Computed values

Within r2SCAN meta-GGA, substitutional nitrogen on the oxygen site (N(O)) in rutile germanium(IV) oxide (total magnetization (μB): 0 for q = +5, 1 for q = +4, metastable minimum for q = +4) (remark: it has rearranged away from the named sites; the same atoms are lower as another defect; an unsure charge correction; from an extrapolated curve; such values missed their lab check) is found to have a relaxation energy in charge state +4, from the equilibrium geometry of charge state +5 of 0.99 eV and a S (q = +4, from the q = +5 geometry) of 21.
Within r2SCAN meta-GGA, As on N's site next to F on N's site in wurtzite GaN (P63mc) (net spin 0 μB at charge +2 and 1 μB at charge +1, in a metastable form at charge +2) (remark: one charge is never the lowest (negative U); such values missed their lab check) is found to have a relaxation energy in charge state +2, from the equilibrium geometry of charge state +1 of 1.33 eV, a S (q = +2, from the q = +1 geometry) of 53, an effective phonon energy ħΩ in charge state +2, along the +2/+1 configuration coordinate of 23 meV and an effective phonon energy ħΩ in charge state +1, along the +2/+1 configuration coordinate of 25 meV.
Within HISS, the sulfur–vacancy complex (S(O)–V(O)) in β-gallium sesquioxide (C2/m) (at O sites with 3 Ga neighbors (average 1.91 Å) and 3 Ga neighbors (average 1.91 Å), spin moment 1 μB in the +1 charge state and 0 μB in the 0 charge state, with the 0 charge state in a metastable structure) (remark: one charge is never the lowest (negative U); such values missed their lab check) is found to have a relaxation energy in charge state +1, from the equilibrium geometry of charge state 0 of 1.99 eV and a relaxation energy in charge state 0, from the equilibrium geometry of charge state +1 of 1.45 eV.
The germanium–vacancy complex (Ge(Al)–V(N)) in 2H-aluminium nitride (spin magnetic moments of 0 and 1 μB in charge states -2 and -3, respectively) was studied in HISS (remark: such values missed their lab check), where its relaxation energy in charge state -2, from the equilibrium geometry of charge state -3 equals 0.87 eV, its S (q = -2, from the q = -3 geometry) equals 24, its effective phonon energy ħΩ in charge state -2, along the -2/-3 configuration coordinate equals 31 meV, its relaxation energy in charge state -3, from the equilibrium geometry of charge state -2 equals 1.15 eV, its S (q = -3, from the q = -2 geometry) equals 33 and its effective phonon energy ħΩ in charge state -3, along the -2/-3 configuration coordinate equals 31 meV.